Within scalar-relativistic r2SCAN, the O + I system (two neutral atoms in free space) (lowest state found, E$_{int}$/V$_{nn}$, with V$_{nn}$ the nuclear repulsion energy) (remark: not checked against measurements) is found to have a screening function of the repulsive pair potential at 0.5 Å of 0.0700, a screening function of the repulsive pair potential at 0.6 Å of 0.0475, a screening function of the repulsive pair potential at 0.7 Å of 0.0334, a screening function of the repulsive pair potential at 0.8 Å of 0.0240, a screening function of the repulsive pair potential at 0.9 Å of 0.0171 and a screening function of the repulsive pair potential at 1 Å of 0.0116.
Within scalar-relativistic r2SCAN, the Ti + Pd system (two neutral atoms in free space) (lowest state found, E$_{int}$/V$_{nn}$, with V$_{nn}$ the nuclear repulsion energy) (remark: not checked against measurements) is found to have a screening function of the repulsive pair potential at 0.6 Å of 0.0400, a screening function of the repulsive pair potential at 0.7 Å of 0.0261 and a screening function of the repulsive pair potential at 0.8 Å of 0.0170.
the S + Re system (two neutral atoms in free space) (lowest state found, E$_{int}$/V$_{nn}$, with V$_{nn}$ the nuclear repulsion energy) was studied in scalar-relativistic r2SCAN (remark: not checked against measurements), where its screening function of the repulsive pair potential at 0.6 Å equals 0.0316, its screening function of the repulsive pair potential at 0.7 Å equals 0.0217, its screening function of the repulsive pair potential at 0.8 Å equals 0.0152 and its screening function of the repulsive pair potential at 0.9 Å equals 0.0105.
Within scalar-relativistic r2SCAN, the Na + Xe system (two neutral atoms in free space) (lowest state found, E$_{int}$/V$_{nn}$, with V$_{nn}$ the nuclear repulsion energy) (remark: not checked against measurements) is found to have a screening function of the repulsive pair potential at 0.6 Å of 0.0474, a screening function of the repulsive pair potential at 0.7 Å of 0.0346, a screening function of the repulsive pair potential at 0.8 Å of 0.0247, a screening function of the repulsive pair potential at 0.9 Å of 0.0175, a screening function of the repulsive pair potential at 1 Å of 0.0126 and a screening function of the repulsive pair potential at 1.1 Å of 0.00937.